r2SCAN predicts that spinel MgDy₂S₄ has a G-modulus of 27 GPa and a modulus of elasticity in tension of 71 GPa. r2SCAN+U predicts that monoclinic Fe₁₁O₁₆ [Pm] has a G-modulus of 66 GPa and a modulus of elasticity in tension of 174 GPa. r2SCAN gives orthorhombic FeHfSi₂ [Immm] a G-modulus of 114 GPa and a modulus of elasticity in tension of 273 GPa. r2SCAN+U predicts that rhombohedral TcNiO₃ [R3̄] has a G-modulus of 60 GPa and a modulus of elasticity in tension of 163 GPa. PBEsol predicts that alpha-quartz silica has a G-modulus of 40 GPa and a modulus of elasticity in tension of 85 GPa. In experiments on SiO2 (P3221), the shear modulus is 45.6 GPa (quartz) and the Young's modulus is 76 GPa (quartz, single crystal, whisker, along whisker axis). r2SCAN gives monoclinic In₄C₄PH₁₂ClF₁₂ [Cm] a G-modulus of 23 GPa and a modulus of elasticity in tension of 62 GPa. r2SCAN gives orthorhombic dinickel boride [Fddd] a G-modulus of 107 GPa and a modulus of elasticity in tension of 285 GPa. r2SCAN+rVV10 gives tetragonal ThSr₂S₄ [I4̄2d] a G-modulus of 37.8 GPa and a modulus of elasticity in tension of 95.9 GPa.